First-principles data

Compound; Space group; System; Functional; Remark; Result
Ti₄AuZn; P4/mmm; lattice parameters set to Ti₄NiZn values; DFT-HSE06; -; density of states within about 0.2 eV of the Fermi level 0.437 states/eV per atom
TaTi₃Au₂; Amm2; -; DFT-PBEsol; without LO-TO splitting; top optical phonon 292 cm-1